DFT results

We ran MACE-MPA-0 (machine-learned potential) on corundum-type In2O3 [R-3c, #167] (shear strain of +2.25% between the [0001] and [1-100] directions) and found that its energy relative to the unstrained cell is 1.251 meV/atom and its shear stress is 1.339 GPa.